| Formula | Symmetry | System | Theory | Remark | Result | expt. |
|---|---|---|---|---|---|---|
| Ta<sub>4</sub>WRe | #123 | - | r2SCAN+rVV10 | - | density of states within about 0.2 eV of the Fermi level 0.625 states/eV per atom | - |
| BaPb<sub>2</sub>SnTe<sub>4</sub> | #10 | - | DFT-PBEsol | doubtful | mean electron effective mass 0.12 m_e | - |
| NbRhPtCu | I-4m2 | - | r2SCAN+SOC | - | formation energy -0.54 eV/atom | - |
| Mo<sub>3</sub>W | #223 | - | PET-OMat-S (machine-learned potential) | - | formation energy 0.08 eV/atom | - |
| scheelite gadolinium orthovanadate | - | - | DFT-PBEsol | - | density 6.290 g/cm³; mean distance to the nearest neighbour 1.831 Å; lattice constant a 5.045 Å; lattice constant c 11.29 Å; mean distance from the Gd site to its 8 nearest neighbours 2.385 Å | GdVO4 (I41/amd): density 5.47 g/cm³ (single crystal) |
| Mg<sub>2</sub>ScNbO<sub>6</sub> | #146 | - | DFT-PBEsol | - | volume 10.9 Å³/atom | - |
| Ti<sub>6</sub>N | #162 | - | DFT-r2SCAN | without LO-TO splitting | highest zone-center phonon frequency 552 cm-1 | - |
| Al<sub>4</sub>Sb<sub>3</sub>As | #166 | at 6 GPa | DFT-HSE06 | - | density of states within about 0.2 eV of the Fermi level 0.329 states/eV per atom | - |